When the Al1 In1 N1 Sb1(11-20) surface (P3m1) (3.9 Å film) is calculated with r²SCAN, the electron affinity is 3.47 eV. We ran WC on the Cd1 O2 Sn1(110) surface (P21/m) (8.3 Å film) and found that its electron affinity is 3.67 eV. When the Cs1 La1 Te2(11-20) surface (R-3m) (7.0 Å film) is calculated with r²SCAN, the electron affinity is 2.56 eV. When the (100) surface of AgCuIn2Te4 (I-42m) (15.8 Å film) is calculated with N12-SX, the electron affinity is 4.58 eV. We ran HSE on an isolated sheet of ordered PtSe1.5Te0.5 (C2/m) (2 layers) (remark: doubtful: this k-mesh is coarse for a metal) and found that its electron affinity is 4.44 eV. When an isolated sheet of ordered ReS0.5SeTe0.5 (P-1) (2 layers) is calculated with DFT-LDA, the electron affinity is 4.22 eV. Measurements on InP (F-43m) find an electron affinity of 4.3 eV ((100) face, cleaned and annealed surface, UV photoemission). When the (100) surface of InP (P42/mnm) (14.3 Å film) is calculated with r²SCAN, the electron affinity is 4.07 eV. We ran WC on the (010) surface of BaCuBiTe3 (P21/m) (8.8 Å film) and found that its electron affinity is 3.05 eV.